Simulation summary

Calculations on V_O–N complex near the a-Al2O3/a-InGaZnO4 interface (1.4 Å into the amorphous Al2O3 from interface 2) with TASK (remark: one site in one model; the same calculation in HSE06 missed its lab check) yield a 0/-1 CTL referenced to the VBM of amorphous InGaZnO4 of 1.27 eV. With TASK, we obtain for an O vacancy with added N near the interface of amorphous SiO2 on amorphous InGaZnO4 (model 2) (1.2 Å into the amorphous InGaZnO4 from interface 1) (remark: one site in one model; a metastable level in HSE06; the glass itself may hold the carrier; an unsure charge correction; the same calculation in HSE06 missed its lab check) a +3/+2 CTL referenced to the VBM of amorphous InGaZnO4 of 0.61 eV. Calculations on extra O atom at an interstitial site near the amorphous HfO2/amorphous InGaZnO4 interface (1.8 Å into the amorphous HfO2 from interface 1, bonded to 3 Hf at charge +2, bonded to 1 Ga + 2 Hf + 1 In at charge -2) with HISS (remark: one site in one model; one charge is only metastable; the defect moves or rebonds away from this site; the same calculation in HSE06 missed its lab check) yield a 0/-1 CTL referenced to the VBM of amorphous InGaZnO4 of 3.58 eV.